We ran PBEsol on the zinc gallium tin nitride ZnGa2SnN4 [I-4, No. 82] (remark: doubtful) and found that its static relative permittivity is 12.3. When wolframite indium niobate is calculated with PBEsol, the Voigt–Reuss–Hill shear modulus is 64.87 GPa, the polycrystalline Young's modulus (Hill) is 173.2 GPa, the Poisson's ratio νH in the Hill approximation is 0.335, the longitudinal acoustic velocity (polycrystalline average) is 6.468 km/s, the transverse elastic wave velocity in the polycrystal is 3.225 km/s and the θD from the mean sound velocity is 469.8 K.